Computed values

When the (01$\bar{1}$1) face of BaAlSiH (#156) is calculated with r²SCAN+rVV10 (remark: may be polar), the E$_{surf}$ is 1.0 J/m2.
When the (110) face of YMg$_2$Ga$_2$ (#123) is calculated with r2SCAN, the WF is 4.1 eV.
When AlSi$_{31}$ (#217) is calculated with r2SCAN, the incompressibility is 94 GPa.
We ran HSE06 on Na$_7$Lu$_8$MgS$_{16}$ (#166) and found that its crystallographic density D$_x$ is 5.13 g/cm^3 and its decomposition energy ΔE$_d$ (compound minus competing phases) is 24 meV/atom.